Calculated properties

When hexagonal AgNbS₂ [P6₃/mmc, #194] is calculated with r2SCAN+rVV10, the total magnetic moment per atom is 0.00 μB per atom.
We ran r2SCAN+U+rVV10 on rhombohedral F₆Li₂V [R3̄, #148] (remark: the magnetic order is undecided) and found that its total magnetic moment per atom is 0.11 μB per atom.
When tetragonal Ba₂GaLiP₂S [I4̄m2, #119] is calculated with r²SCAN, the total magnetic moment per atom is 0.00 μB per atom.
We ran r²SCAN on rhombohedral Ge₂Li₂Pt [R3̄m, #166] and found that its total magnetic moment per atom is 0.00 μB per atom.